formula & space group & experimental value & method & bulk modulus [GPa] \\
\hline
cesium potassium sulfide CsKS & R-3m & - & PBEsol & 17 \\
magnesium metasilicate & R3c & MgSiO3 (perovskite): bulk modulus = 253 GPa (single-crystal and polycrystalline samples, Brillouin scattering) & rigid-ion Morse (force field) & 208 \\
NbWPt2 intermetallic & Pmmm & - & PBEsol & 289 \\
Cu2HgSnSSe3 & Cm & - & LDA & 70 \\